Simulation summary

According to r²SCAN on HSE06 geometries, interstitial Ti in 4H-SiC (space group P63mc) (4H polytype, charge +3, spin 1/2, about Cs symmetry, nucleus: C with 4 Si at 1.77 to 1.90 Å, 3.96 Å from the atom with the most spin) (remark: a mean over unlike nuclei or directions; in a test radical the isotropic part was over 25% off the all-electron value) has an isotropic ¹³C hyperfine coupling a of 6.92 MHz and an axial ¹³C hyperfine coupling b (A∥ = a + 2b) of 0.94 MHz.